DFT results

[HSE06+SOC] Cs2CeCl6 (P-3m1), holes in the valence band: 900 K Seebeck coefficient when doped to 1e+18 carriers per cubic centimeter = 851 μV/K, 900 K Seebeck coefficient when doped to 1e+19 carriers per cubic centimeter = 652 μV/K, 900 K Seebeck coefficient when doped to 1e+20 carriers per cubic centimeter = 454 μV/K, 900 K Seebeck coefficient when doped to 1e+21 carriers per cubic centimeter = 257 μV/K
[HSE06+SOC] TeF4 (P212121), electrons: 900 K Seebeck coefficient when doped to 1e+18 carriers per cubic centimeter = -760 μV/K, 900 K Seebeck coefficient when doped to 1e+19 carriers per cubic centimeter = -561 μV/K, 900 K Seebeck coefficient when doped to 1e+20 carriers per cubic centimeter = -364 μV/K, 900 K Seebeck coefficient when doped to 1e+21 carriers per cubic centimeter = -170 μV/K
[r²SCAN+SOC] PtGeSe (Pca21), holes in the valence band (remark: The undoped crystal's own electrons and holes change the coefficient by 10 μV/K or more up to 10¹⁸ per cm³ at 600 K and up to 10¹⁹ at 900 K, and the second set's often at heavier doping and lower temperature too. Those values, of which some even have their sign reversed, hang on the gap, and on giving electrons and holes the same relaxation time. r2SCAN usually makes a gap too narrow. HSE06 gives these bands a gap of 0.86 eV): 900 K Seebeck coefficient when doped to 1e+18 carriers per cubic centimeter = -5 μV/K, 900 K Seebeck coefficient when doped to 1e+19 carriers per cubic centimeter = 422 μV/K, 900 K Seebeck coefficient when doped to 1e+20 carriers per cubic centimeter = 318 μV/K, 900 K Seebeck coefficient when doped to 1e+21 carriers per cubic centimeter = 141 μV/K
[r²SCAN+SOC] LaTeCl (P4/nmm), electron carriers (remark: The undoped crystal's own electrons and holes change the coefficient by 10 μV/K or more up to 10¹⁸ per cm³ at 900 K, and the second set's often at heavier doping and lower temperature too. Those values hang on the gap, and on giving electrons and holes the same relaxation time. r2SCAN usually makes a gap too narrow. HSE06 gives these bands a gap of 0.89 eV): 900 K Seebeck coefficient when doped to 1e+18 carriers per cubic centimeter = -317 μV/K, 900 K Seebeck coefficient when doped to 1e+19 carriers per cubic centimeter = -337 μV/K, 900 K Seebeck coefficient when doped to 1e+20 carriers per cubic centimeter = -159 μV/K
[HSE06+SOC] Ca5SnS6 (C2/m), electron carriers: 900 K Seebeck coefficient when doped to 1e+18 carriers per cubic centimeter = -643 μV/K, 900 K Seebeck coefficient when doped to 1e+19 carriers per cubic centimeter = -445 μV/K, 900 K Seebeck coefficient when doped to 1e+20 carriers per cubic centimeter = -251 μV/K, 900 K Seebeck coefficient when doped to 1e+21 carriers per cubic centimeter = -83 μV/K
[HSE06+SOC] ordered CaSe0.25S0.75 (P4/mmm), electron carriers: 900 K Seebeck coefficient when doped to 1e+18 carriers per cubic centimeter = -636 μV/K, 900 K Seebeck coefficient when doped to 1e+19 carriers per cubic centimeter = -438 μV/K, 900 K Seebeck coefficient when doped to 1e+20 carriers per cubic centimeter = -246 μV/K, 900 K Seebeck coefficient when doped to 1e+21 carriers per cubic centimeter = -89 μV/K
[HSE06+SOC] Sr2AlO3F (P4/nmm), electron carriers: 900 K Seebeck coefficient when doped to 1e+18 carriers per cubic centimeter = -561 μV/K, 900 K Seebeck coefficient when doped to 1e+19 carriers per cubic centimeter = -364 μV/K, 900 K Seebeck coefficient when doped to 1e+20 carriers per cubic centimeter = -182 μV/K, 900 K Seebeck coefficient when doped to 1e+21 carriers per cubic centimeter = -67 μV/K
[HSE06+SOC] ZrP2O7 (Pnnm), holes in the valence band: 900 K Seebeck coefficient when doped to 1e+18 carriers per cubic centimeter = 789 μV/K, 900 K Seebeck coefficient when doped to 1e+19 carriers per cubic centimeter = 591 μV/K, 900 K Seebeck coefficient when doped to 1e+20 carriers per cubic centimeter = 393 μV/K, 900 K Seebeck coefficient when doped to 1e+21 carriers per cubic centimeter = 200 μV/K
[HSE06+SOC] CdSnSbAs (I212121), electron carriers: 900 K Seebeck coefficient when doped to 1e+18 carriers per cubic centimeter = -73 μV/K, 900 K Seebeck coefficient when doped to 1e+19 carriers per cubic centimeter = -115 μV/K
[r²SCAN+SOC] Mg2Ir5AlB2 (P4/mbm), electrons (remark: The undoped crystal's own electrons and holes change the coefficient by 10 μV/K or more up to 10²¹ per cm³ at 300 K, up to 10²¹ at 600 K and up to 10²¹ at 900 K, and the second set's often at heavier doping and lower temperature too. Those values, of which some even have their sign reversed, hang on the overlap, and on giving electrons and holes the same relaxation time. r2SCAN can close a real gap): 900 K Seebeck coefficient when doped to 1e+18 carriers per cubic centimeter = 12 μV/K, 900 K Seebeck coefficient when doped to 1e+19 carriers per cubic centimeter = 12 μV/K, 900 K Seebeck coefficient when doped to 1e+20 carriers per cubic centimeter = 12 μV/K, 900 K Seebeck coefficient when doped to 1e+21 carriers per cubic centimeter = 13 μV/K
[r²SCAN+SOC] tetragonal K2SnCl6, holes in the valence band: 900 K Seebeck coefficient when doped to 1e+18 carriers per cubic centimeter = 835 μV/K, 900 K Seebeck coefficient when doped to 1e+19 carriers per cubic centimeter = 636 μV/K, 900 K Seebeck coefficient when doped to 1e+20 carriers per cubic centimeter = 438 μV/K, 900 K Seebeck coefficient when doped to 1e+21 carriers per cubic centimeter = 243 μV/K
[r²SCAN+SOC] In2Te3 (Cc), electron carriers (remark: The undoped crystal's own electrons and holes change the coefficient by 10 μV/K or more up to 10¹⁸ per cm³ at 900 K, and the second set's often at heavier doping and lower temperature too. Those values hang on the gap, and on giving electrons and holes the same relaxation time. r2SCAN usually makes a gap too narrow. HSE06 gives these bands a gap of 1.03 eV): 900 K Seebeck coefficient when doped to 1e+18 carriers per cubic centimeter = -490 μV/K, 900 K Seebeck coefficient when doped to 1e+19 carriers per cubic centimeter = -374 μV/K, 900 K Seebeck coefficient when doped to 1e+20 carriers per cubic centimeter = -240 μV/K, 900 K Seebeck coefficient when doped to 1e+21 carriers per cubic centimeter = -130 μV/K